Within r2SCAN meta-GGA, an O atom (bonded to 1 In, 1 Ga and 1 Zn; to 1 In, 1 Ga and 2 Zn without the defect; 2.64 Å from the defect) at an O vacancy (charge +2; the missing O was bonded to 2 Ga and 1 Zn; nearest metals Ga at 2.1 Å, Zn at 2.2 Å, Ga at 2.6 Å, Zn at 3.0 Å and In at 3.2 Å) in amorphous-phase InGaZnO$_{4}$ (remark: such values missed their lab check; a learned potential made the glass) is found to have a C_Q(¹⁷O) of 3.41 MHz and an asymmetry parameter η of the electric field gradient tensor of 0.77.

Within rev-vdW-DF2, cyclic surface species [CH$_{2}$CH$_{2}$CH$_{2}$CH$_{2}$CH$_{2}$CH] on the Al termination of RuAl(100) is found to have a net Bader charge of the adsorbate of -0.82 e, a work function shift on adsorption at 1 adsorbate per 1.07 nm² of 0.16 eV and a highest harmonic wavenumber of the adsorbate of 2961 cm^-1.

Within PBEsol + Boltzmann transport with a constant mean free path, La$_{4}$C$_{5}$Cl$_{2}$ [C2/m, monoclinic] (relaxed using the r2SCAN functional, b the shortest axis and a the longest) (remark: the same calculation in r2SCAN missed its lab check) is found to have an apparent carrier concentration from the magnitude of the mean Hall coefficient at 295 K of 1.38 ×10²² cm⁻³ and a Hall mobility per nm of mean free path at 295 K of 1.55 cm²/Vs.

ZrCl$_{4}$/diamond(100)-(2×1) with one H on every dimer atom (molecular adsorbate, areal density 0.99 nm⁻²) was studied in RPBE-D3//r²SCAN+rVV10 (remark: not checked against measurements), where its adsorbate binding energy E$_{b}$ (more negative = stronger binding) equals -0.38 eV.

Si at an interstitial site in tungsten oxide WO$_{3}$ [P2$_{1}$/c, monoclinic] (chemical potentials referenced to the elemental phases) was studied in HSE06 hybrid DFT (remark: a lower state may be missing; not checked against measurements), where its E$_{form}$ (E$_{F}$ at midgap) equals -6.44 eV, its thermodynamically stable charge state at E$_{F}$ = E$_{VBM}$ + E$_{g}$/2 equals 4 e and its E$_{f}$(q = +4, E$_{F}$ = E$_{VBM}$) equals -12.67 eV.

Within ωB97M-V/C-PCM//B3LYP-D4, the aqueous cleavage of the Si-Cl bond of Si(OH)3-Cl by acid hydrolysis with H3O⁺ (3 further explicit waters, etchant at 1 mol/L, associative path) (remark: this method missed its lab check; the change with temperature is unreliable; probably too high, as the hydronium must stay beside the bond) is found to have a log10 of the per-bond transition state theory rate in s⁻¹ at 80 °C in 1 M etchant of 0.7 and a log10 of the per-bond transition state theory rate in s⁻¹ at 160 °C in 1 M etchant of 1.0.

Within LAK on r²SCAN geometries, an O atom (bonded to 4 In; 2.87 Å from the defect) at an O vacancy holding one H (charge +1; as H on metal; the missing O was bonded to 4 In; nearest metals In at 2.1 Å, In at 2.2 Å, In at 2.3 Å, In at 3.0 Å and Ga at 3.3 Å) in a-InGaO (In:Ga = 3:1) (remark: such values missed their lab check; a learned potential made the glass) is found to have a C_Q(¹⁷O) of 2.49 MHz.

Within r²SCAN+rVV10, a Co monomer on bare InP(110) (not restricted to non-reactive adsorption) (remark: this method missed its lab check; an atom lies within the surface; it reacts with the surface, and a lower structure may well be missing) is found to have a single-atom adsorption strength relative to the gas-phase atom (higher = more strongly bound) of 2.96 eV.

Within RPBE//rev-vdW-DF2, Al(MeCp)(CH3) adsorbed on Al/Sc-terminated Al3Sc(111) (remark: the same calculation in rev-vdW-DF2 missed its lab check) is found to have a formation energy relative to Al(s), CH$_{4}$(g) and H$_{2}$(g) of 7.84 eV.

ring-opening reaction of cyclo[CH(O)CHCHCHCH]* to adsorbed CHCHCHCHCHO over Ru(0001) was studied in rev-vdW-DF2 (remark: this method missed its lab check), where its barrier height from the adsorbed reactant to the transition state equals 0.63 eV.

an a-Y$_{2}$O$_{3}$/a-SiO$_{2}$ stack (the stack's interface 2) was studied in HISS (remark: one small model of the interface; the same calculation in HSE06 missed its lab check), where its E$_{V}$(a-Y$_{2}$O$_{3}$) − E$_{V}$(a-SiO$_{2}$) equals 2.13 eV and its conduction band offset, E$_{C}$(a-SiO$_{2}$) − E$_{C}$(a-Y$_{2}$O$_{3}$) equals 0.53 eV.

O vacancy with added N near the amorphous SiO$_{2}$/amorphous InGaZnO$_{4}$ interface (at a depth of 1.2 Å in amorphous InGaZnO$_{4}$ from interface 2) was studied in HSE06 hybrid DFT (remark: one site in one model), where its net spin moment of the cell at charge +2 equals 1 μB, its shortest interatomic distance from the N atom to a bonded neighbour, O, charge state +2 equals 1.333 Å, its Q(N) from IAO analysis, charge state +2 equals -0.27 e and its largest Hirshfeld-projected spin on any one atom, an N atom, charge state +2 equals 0.67 μB.

rutile-structured TiO$_{2}$ with 2 aluminum substituted for titanium and 1 missing oxygen atom per 16 formula units (min-energy config. found, (110) film, 50% of full strain to IrO$_{2}$ lattice, SG Cm, ideal rutile axes, a ≤ b) was studied in PBEsol on r²SCAN+rVV10 geometries (remark: not checked against measurements; the rutile cell can't hold a distortion that may lower it; for one orientation of the dopants), where its average a-axis dynamical effective charge of oxygen equals -2.77 e, its avg. O Born effective charge (BEC, bb component) equals -2.77 e and its mean O Born charge Z* parallel to the c axis equals -3.23 e.

Within harmonic transition-state theory on optB88-vdW//rev-vdW-DF2, the reaction CH3C(CH3)NC(CH3)NC(CH2)CH2* + O* → CH3C(CH2)NC(CH3)NC(CH2)CH2* + OH* on Cu(111) (remark: the same calculation in rev-vdW-DF2 missed its lab check on barriers) is found to have a log10 of the forward rate constant in s⁻¹ at 200 °C, per site at unit coverages of 10.2, a log10 of the forward rate constant in s⁻¹ at 300 °C, per site at unit coverages of 10.4, a log10 of the forward rate constant in s⁻¹ at 400 °C, per site at unit coverages of 10.6 and a log₁₀(k_−1/s⁻¹), reverse step, per site with θ = 1 for each reacting adsorbate, T = 300 °C of 7.2.

Within HSE06+rVV10 on r²SCAN+rVV10 geometries, lone tungsten atom on a free-standing one-layer 1T-PtS$_{2}$ membrane with one missing S atom in the top face (binding site reached from above, in-plane periodic sheet, 47 atoms per cell excluding the adatom) is found to have a highest occupied level relative to vacuum on the atom side of -6.31 eV and a LUMO energy relative to the vacuum level on the atom's side of -4.68 eV.

gaseous NbO(OMe) (name: methoxooxoniobium) was studied in ωB97M-V//ωB97X-D3(BJ) (remark: a ground state's spin is unsure; spin-contaminated), where its change in anion energy upon geometry optimization from the neutral structure equals -0.13 eV.

Within HSE06-D3(BJ)//r²SCAN+rVV10, the reaction Ru(tmm)(CO)3 → Ru(tmm)(CO)2* + CO (Ru(tmm)(CO)3 = tricarbonyl(trimethylenemethane)ruthenium) on a-Si$_{3}$N$_{4}$ surface bearing 4.3 NH$_{2}$ groups and 4.3 NH groups per nm² (supercell area of 1.16 nm²) (remark: not checked against measurements; its edge-sharing tetrahedra may be unusually reactive; one patch of a glass that a learned potential made; the slab has a lower form) is found to have an energy of the adsorbed products relative to the separated reactants of -0.06 eV, an overall energy change of reaction from isolated reactants to isolated products of 0.17 eV and a byproduct desorption energy, E$_{des}$ of 0.23 eV.

Within r2SCAN meta-GGA, C at an interstitial site in titanium silicide TiSi$_{2}$ [Fddd, orthorhombic] (most stable position, C coordination: 4 Si) (remark: rough, from a coarse k-mesh) is found to have a trace of the relaxation volume tensor of 3.4 Å^3.

Within rev-vdW-DF2 on r²SCAN+rVV10 geometries, the reaction Si-N + HF → Si-F + H-N of one molecule with one Si-N bond in Si$_{46}$N$_{32}$C$_{26}$H$_{28}$ model of a-SiCN:H at 21 at% H (one typical site, r(Si–N) = 1.79 Å, CN of attacked Si = 3 N + 1 C, CN of leaving N = 3 Si, θ(Si–N–Si) = 116°, 120° from the reacting bond) (remark: the same calculation in r2SCAN+rVV10 missed its lab check on reaction energies; the glass is a bond-switching model; this glass's gap and easiest reactions may be those of defects; the attacked bond doesn't fully break) is found to have a Δ$_{r}$E relative to the infinitely separated molecule and glass, negative if exoergic of -0.13 eV.

adsorbed O$_{2}$ on the silicon-terminated (210) surface of HfSi (indexed with b < c < a) was studied in detailed balance with unit sticking on optB88-vdW//rev-vdW-DF2 (remark: the same calculation in rev-vdW-DF2 missed its lab check on binding energies; some starts fell apart, so it may be short-lived), where its desorption rate constant at 200 °C, log10(k/s⁻¹) equals -14.9, its desorption rate constant at 300 °C, log10(k/s⁻¹) equals -9.5 and its desorption rate constant at 400 °C, log10(k/s⁻¹) equals -5.8.

a 2-atom Ni cluster on Si(100)-(2×1), with one H on each dimer atom (lowest form found, including any reaction with the surface) was studied in DFT (PBEsol) (remark: the same calculation in r2SCAN+rVV10 missed its lab check; an atom lies within the surface; it reacts with the surface, and a lower structure may well be missing), where its energy gain per atom on clustering of isolated adatoms (positive if clustering is favorable) equals 0.02 eV, its energy per atom relative to the bulk metal equals 0.36 eV and its binding energy per atom relative to free atoms (positive = bound) equals 5.10 eV.

Within PBE0-D3(BJ)//ωB97X-D3(BJ), gaseous PFBr⁻ (singlet, anion of: bromofluorophosphorus) is found to have an electronic energy of the triplet state with respect to the singlet state of 0.19 eV.

Within harmonic transition-state theory on rev-vdW-DF2, the reaction CH$_{2}$* + O* → CH* + OH* on the Rh(211) surface (remark: this method missed its lab check on barriers) is found to have a log10 of the forward rate constant in s⁻¹ at 200 °C, per site at unit coverages of 4.0, a log10 of the forward rate constant in s⁻¹ at 300 °C, per site at unit coverages of 5.4, a log10 of the forward rate constant in s⁻¹ at 400 °C, per site at unit coverages of 6.5 and a log₁₀(k_−1/s⁻¹), reverse step, per site with θ = 1 for each reacting adsorbate, T = 300 °C of -0.1.

Within r²SCAN+rVV10//rev-vdW-DF2, the surface reaction Al(CH$_{3}$CH(CH$_{3}$)O)(CH$_{3}$)$_{2}$(ads) → Al(CH$_{3}$)$_{2}$(ads) + CH$_{3}$CH(CH$_{3}$)O(ads) on Al-terminated γ-TiAl(110) (remark: this method puts whole depositions too far uphill; the slab's lower magnetic state isn't used) is found to have a surface reaction energy ΔE, each adsorbate in its own cell of 0.60 eV.